Calculated properties

the aqueous cleavage of the Ge-Si bond of Ge(OH)-Si at a corner of a ten-atom cage cut from silicon and capped with H, as on a (111) face, with Si elsewhere (a cluster model of SiGe) by HF (adduct-free direct pathway, 1 M etchant, 3 added explicit waters) was studied in r²SCAN-D4/SMD//B3LYP-D4 (remark: this method missed its lab check; ωB97M-V's barriers for Ge and SiGe are far above those from measured etch rates), where its ΔG‡(25 °C, largest rise from reactants or any earlier minimum) equals 146.7 kJ/mol and its per-bond log10 TST rate (rate in s⁻¹) for 1 M etchant at T = 25 °C equals -12.9.